A free-standing 2D crystal of LiCrBr4 in P2/m (2 layers) was studied in LDA+U, where its magnetization M equals 0.50 μB/atom.
Zr6PdIn in Pm-3 was studied in r²SCAN, where its lattice parameter a equals 5.553 Å.
Within GGA-PBEsol, a BaSrPtGe(11-20) slab in R3m (4.4 Å film) is found to have a calculated band gap of 0.00 eV.
a Ba2CuO4(001) slab in I4/mmm (19.1 Å film) was studied in PBEsol+DMFT, where its long-time d-shell moment in the paramagnet (maximum over sites) equals 0.062 μB, its largest equal-time local magnetic moment of any d shell equals 0.883 μB and its QP mass enhancement equals 1.072.
Within GGA-PBEsol, a Rh2AsSb(001) slab in P21/c (11.5 Å film) is found to have a mean density of states in a window of roughly ±0.2 eV centred on EF of 0.632 states/eV per atom.
Cl at the F position (Cl_F) (site 3 of 3) in TiGaF5 in C2/c (1 in 20) was studied in HSE06 (remark: doubtful: it relaxed to a cell whose proportions differ from the given one's by over 8%), where its calculated widest gap in the density of states around EF equals 2.917 eV and its calculated occupied-unoccupied gap equals 2.917 eV.
Within HSE06, a Fe5Ni6Ge(001) slab in Immm (5.2 Å film) (remark: doubtful: it includes the strain energy of another functional's geometry) is found to have a surface energy per unit area of 2.13 J/m^2.
A neutral Sn self-interstitial (Sn_i) in NbSnPt2S8 in C2/m (24-atom cell, from the pure elements) was studied in TM (remark: doubtful: it includes the strain energy of another functional's geometry), where its E_form equals 0.91 eV.
A neutral O vacancy defect (Va_O) (site 1 of 6) in Ta2NbVO10 in Amm2 (28-atom cell) was studied in HSE06, where its calculated widest gap in the density of states around EF equals 2.247 eV, its calculated occupied-unoccupied gap equals 2.247 eV, its total spin moment per cell equals 2 μB and its maximum atom-resolved spin moment equals 0.774 μB.
Within HSE06, RhGa4 in P-421c is found to have a mean density of states in a window of roughly ±0.2 eV centred on EF of 0.213 states/eV per atom.
A neutral Ta antisite on the Mo site (Ta_Mo) in TaMoS2Se2 in Pmc21 (24-atom cell) was studied in r²SCAN+D3(BJ), where its mean radial displacement of the defect's first coordination shell (positive outward) equals 0.028 Å and its maximum change in position of a host atom equals 0.042 Å.
Within GGA-PBEsol, a B4PAs2Sb(010) slab in Cm (8.5 Å film) is found to have an electron affinity χ of 4.87 eV.
Within LDA, the (010) surface of Rb2P2MnS6 in P21/c (6.1 Å film) is found to have a magnetization M of 0.45 μB/atom.
Sc6IrCo5 in Cmmm was studied in GGA-PBEsol, where its magnetization M equals 0.03 μB/atom.
The (11-20) surface of BaVRuO6 in P312 (7.7 Å film) was studied in r²SCAN+D3(BJ)-ATM (remark: not the ground state; doubtful: it includes the strain energy of another functional's geometry), where its surface energy per unit area equals 0.55 J/m^2.
A neutral Pb antisite on the Br site (Pb_Br) (site 2 of 3) in Pb2SnBr6 in R-3m (36-atom cell) was studied in LDA, where its total spin moment per cell equals 3 μB and its maximum atom-resolved spin moment equals 1.603 μB.
Y5PdCu4 in P4/mmm was studied in LDA, where its mean density of states in a window of roughly ±0.4 eV centred on EF equals 0.745 states/eV per atom.
Within r²SCAN, Sc3InZn2N2 in Amm2 (remark: doubtful: the cell and its end members may not have kept one structure) is found to have a ΔE_mix vs. Cmcm Sc2ZnN and Cmcm In2ZnN of -77.81 meV atom⁻¹.
S at the N position (S_N) in P4N3Cl11 in R3 (1 in 6) was studied in SCAN0, where its calculated occupied-unoccupied gap equals 2.852 eV, its total spin moment per cell equals 1 μB and its maximum atom-resolved spin moment equals 0.290 μB.
a Zr2CoSi(010) slab in Pmc21 (10.6 Å film) was studied in r²SCAN+rVV10, where its electron work function equals 3.81 eV.
Within LDA, Ti at the In position (Ti_In) (next to 3 As and 1 P) in In4Ga3P3As4 in Cm (1 in 12) (remark: doubtful: the moment doesn't fit the electron count, so bands are partly filled on this k-mesh) is found to have a total spin moment per cell of 0.774 μB and a maximum atom-resolved spin moment of 0.731 μB.
Cl at the S position (Cl_S) (site 2 of 3) in a sheet of Sn5S6Se4 (1 in 12) was studied in HSE06, where its calculated widest gap in the density of states around EF equals 1.586 eV and its calculated occupied-unoccupied gap equals 0.000 eV.
Within PBEsol+D3, Ag3I2ClBr6 in C2/m (remark: doubtful: it includes the strain energy of another functional's geometry) is found to have a formation enthalpy of -0.39 eV atom⁻¹.
Within r²SCAN, Ag2SiTe3 in Cmc21 is found to have an electron band mass of 0.13 m_e.
The (010) surface of TaVGe in Pnma (6.8 Å film) was studied in HISS, where its calculated band gap equals 0.00 eV.
A neutral Ca antisite on the Sr site (Ca_Sr) in SrCa2Ir in Cmcm (24-atom cell, from the pure elements) was studied in HSE06 (remark: doubtful: it includes the strain energy of another functional's geometry), where its E_form equals -0.11 eV.
Within r²SCAN, a neutral Co vacancy defect (Vac_Co) in Mn2Fe2Co2GaAl in P-4m2 (32-atom cell) (remark: doubtful: it relaxed to a cell whose proportions differ from the given one's by over 8%) is found to have a mean density of states in a window of roughly ±0.4 eV centred on EF of 0.783 states/eV per atom, a degree of spin polarisation around EF of -39.41 %, a total spin moment per cell of 52.95 μB and a maximum atom-resolved spin moment of 3.425 μB.
Within r²SCAN, Sr4MgZnAs4 in Cm is found to have an average volume per atom of 28.1 Å³/atom.
Within PET-OMat-S (machine-learned potential), HoAuPb in F-43m is found to have a formation enthalpy of -0.67 eV atom⁻¹.
In at the Si position (In_Si) in CsKSiH6 in F-43m (1 in 8) was studied in r²SCAN+D3(BJ)-ATM, where its total spin moment per cell equals 1 μB and its maximum atom-resolved spin moment equals 0.117 μB.
A neutral F self-interstitial (F_i) in CsRbHgF6 in P3m1 (27-atom cell) was studied in r²SCAN (remark: doubtful: the cells may differ in a second way, such as a distortion that only some of them made, so their differences needn't come from the stated change), where its mean density of states in a window of roughly ±0.4 eV centred on EF equals 0.463 states/eV per atom.
Within r²SCAN+D3(BJ), a La6Sn3O2(101) slab in I4/mmm (9.5 Å film) is found to have an electron work function of 2.06 eV.